gaseous IrH, name: iridium monohydride | PBE0-D3(BJ)//ωB97X-D3(BJ) (remark: not checked against measurements) | vertical ionisation energy (VIE): 8.82 eV | adiabatic ionization energy: 8.82 eV
gaseous PH(tBu), name: (tert-butyl)hydridophosphorus | PBE0-D3(BJ)//ωB97X-D3(BJ) (remark: not checked against measurements) | vertical ionisation energy (VIE): 8.60 eV | adiabatic ionization energy (AIE) including structural rearrangement of the cation: 6.66 eV | EA_v: 0.88 eV | adiabatic electron affinity: 0.97 eV | first VDE of the corresponding monoanion: 0.99 eV
gaseous Ta(NtBu)(OH)3, name: (tert-butylimido)trihydroxotantalum | B2GP-PLYP-D3(BJ)//ωB97X-D3(BJ) (remark: not checked against measurements) | vertical ionisation energy (VIE): 9.14 eV | adiabatic ionization energy: 8.22 eV
gaseous SiF3(dmae), name: (2-dimethylaminoethoxy)trifluorosilane | ωB97M-V//ωB97X-D3(BJ) (remark: not checked against measurements) | vertical ionisation energy (VIE): 10.52 eV | adiabatic ionization energy (AIE) including structural rearrangement of the cation: 8.07 eV
gaseous Ge(OH)(dmamp), name: (1-dimethylamino-2-methyl-2-propoxo)(hydroxo)germanium | r2SCAN-D4//ωB97X-D3(BJ) (remark: not checked against measurements) | vertical ionisation energy (VIE): 7.93 eV | adiabatic ionization energy: 7.34 eV
gaseous Ta(NEtMe)3, name: tris(ethylmethylamido)tantalum | B2GP-PLYP-D3(BJ)//ωB97X-D3(BJ) (remark: not checked against measurements) | vertical ionisation energy (VIE): 4.92 eV | adiabatic ionization energy: 4.69 eV
gaseous Cu(OMe), name: methoxocopper | PBE0-D3(BJ)//ωB97X-D3(BJ) (remark: not checked against measurements) | vertical ionisation energy (VIE): 8.37 eV | adiabatic ionization energy: 8.21 eV | EA_v: 1.04 eV | adiabatic electron affinity: 1.11 eV | first VDE of the corresponding monoanion: 1.19 eV
gaseous Ir(C5Me5), name: (pentamethylcyclopentadienyl)iridium | PBE0-D3(BJ)//ωB97X-D3(BJ) (remark: not checked against measurements; a ground state's spin is unsure) | vertical ionisation energy (VIE): 5.75 eV | adiabatic ionization energy: 5.64 eV | EA_v: 0.73 eV | adiabatic electron affinity: 0.85 eV